Calculated properties

According to r2SCAN+rVV10, a surface Ti atom (bonded to 5 N, and to O of the adsorbate; 0.1 Å below the adsorbate-free surface's top heavy atom; one of 4 alike) beside the adsorbed product of the step CCTBA → CO* + C11H10Co2O5* (CCTBA dissociates at its Co-C bond) on bare TiN(100) surface (adsorbed at an areal density of 0.86/nm²) (remark: the product may have lower forms) has a shortest Ti–N bond of 2.08 angstrom, a length of the longest titanium–nitrogen bond of 2.14 angstrom and a titanium–oxygen bond distance to the adsorbate of 2.08 angstrom.